Simulation summary

At the HSE06 hybrid DFT level, C16H20CuN14 (P-1) shows a largest magnitude of the magnetisation integrated over one Cu-centred atomic sphere of 0.73 μ_B.